When gaseous BiF4 (name: bismuth tetrafluoride) is calculated with ωB97X-D3(BJ), the Bi–F distance (center to ligand) is 2.017 Å, the smallest ∠(F–Bi–F) is 108 degrees and the maximum F–Bi–F valence angle is 111 degrees.
We ran ωB97M-V/SMD//B3LYP-D4 on the second transition state for Al–O bond cleavage by aqueous F⁻ in the Al2O3 cluster model AlF2(H2O)-OAl(OH)2(H2O) (3 further explicit waters, etchant at 1 mol/L, a path on which the metal first binds the new group; at this point: Al-O breaks) and found that its Wiberg index of the scissile Al–O bond to the leaving group is 0.08, its IAO charge on the central Al atom is 1.56 e and its IAO charge on the leaving O is -0.92 e.
We ran transition-state theory on HSE06-D3(BJ)//r²SCAN+rVV10 on the reaction MoOCl3* + H2 → MoHOCl2* + HCl on amorphous Al2O3 (7.2 OH per nm²) that has undergone O-H* + MoOCl4 → O-MoOCl3* + HCl (1.11 nm² cell, gas at 10 Pa) (remark: not checked against measurements; one patch of a glass that a learned potential made; the slab has a lower form) and found that its Arrhenius activation energy of the reaction from the adsorbed state at 250 °C is 1.08 eV, its log10 of the forward rate constant from the adsorbed state (s⁻¹) at 250 °C is 0.7, its log10(k_−1/s⁻¹) for the reverse step at 250 °C is 8.2, its E_a,des of the gaseous product at 250 °C (Arrhenius) is 0.27 eV, its log10 of the desorption rate constant of the gaseous product in s⁻¹ at 250 °C is 12.8 and its decadic logarithm of the reaction probability per incident molecule at 250 °C is -12.5.
We ran harmonic transition-state theory on r²SCAN+rVV10//rev-vdW-DF2 on CH2CHNH2_ads → CHCHNH2_ads + H_ads on silicon-terminated NiSi2(111) (remark: the same calculation in rev-vdW-DF2 missed its lab check on barriers) and found that its base-10 logarithm of the forward reaction rate constant in s⁻¹ at 200 °C is 2.6, its base-10 logarithm of the forward reaction rate constant in s⁻¹ at 300 °C is 4.7, its base-10 logarithm of the forward reaction rate constant in s⁻¹ at 400 °C is 6.3, its log10 of the reverse rate constant in s⁻¹ at 300 °C, per site at unit coverages is 2.0 and its log10 of the reactive sticking coefficient at 300 °C is -3.7.
When the Ir vacancy on fcc Ir(210) (ideal cut) is calculated with GGA-PBEsol (remark: the same calculation in r2SCAN missed its lab check on pure metals' adatoms; this ideal face wouldn't be stable in equilibrium), the hopping barrier along [001] is 1.57 eV and the E_m (⊥ [001]) is 1.58 eV.
When the reaction WO2F* → WOF* + O* on Si-terminated tetragonal WSi2(112) is calculated with harmonic transition-state theory on RPBE//rev-vdW-DF2 (remark: the surface itself rearranges; the saddle has no imaginary mode on a rigid slab; the barrier may be too low, as DFT didn't follow the whole path), the log10 of the reverse rate constant in s⁻¹ at 300 °C, per site at unit coverages is 2.9.
When Mg incorporated on the Si sublattice complexed with F incorporated on the O sublattice (MgSi–FO) in low quartz (silica) (charge 0, spin 1/2, about C1 symmetry) is calculated with PBEsol on HSE06 geometries (remark: HSE06, which gave the structure, may spread the hole too far), the net unpaired spin on all fluorine atoms combined is 0.00 electrons, the net unpaired spin on all magnesium atoms combined is -0.01 electrons, the net unpaired spin on all oxygen atoms combined is 1.01 electrons and the net unpaired spin on all silicon atoms combined is -0.01 electrons.
When H bound to the Ru vacancy in RuTi (No. 221) is calculated with RPBE on rescaled r²SCAN geometries (remark: not checked against measurements), the log10 of the vacancy-to-host-atom ratio at which half of the hydrogen is trapped at 100 °C is -12.0, the log10 of the vacancy-to-host-atom ratio at which half of the hydrogen is trapped at 400 °C is -6.6 and the log10 of the vacancy-to-host-atom ratio at which half of the hydrogen is trapped at 800 °C is -4.2.
We ran r²SCAN on N bound to the Si vacancy in IrSi (iridium monosilicide) (No. 62) (N next to 4 Ir, host Ir displaced off the lattice sites) (remark: rough, from a coarse k-mesh) and found that its V_rel is -1.4 Å3.
When the elementary step SiFI* → SiF* + I* on the Si-terminated (011) surface of PtSi (axes b < a < c) is calculated with RPBE//rev-vdW-DF2 (remark: not checked against measurements), the energy of reaction with all species adsorbed separately is -0.46 eV.
We ran HSE on Cu incorporated on the Ge sublattice (CuGe) in rutile germanium dioxide (in its lowest form at each charge) (remark: the supercell may bias an open shell's anisotropy; not checked against measurements) and found that its slope of the defect formation energy versus biaxial strain in the (001) plane (tensile positive) for charge state 0 is -63 meV/% and its strain derivative of the defect formation energy under uniaxial tension along [100], charge state 0 is -17 meV/%.
When a C atom (bonded to 3 H and N; one of 6 alike) of intact adsorbed SiH(NMe2)3 on clean (110) surface of RuAl (coverage 1.00 per nm²) is calculated with r²SCAN+rVV10 (remark: at best metastable, as a reacted form is lower), the length of the shortest carbon–hydrogen bond is 1.09 Å, the longest C–H bond length is 1.10 Å, the d(C–N) is 1.48 Å and the vertical distance above the highest heavy atom of the adsorbate-free surface is 3.1 Å.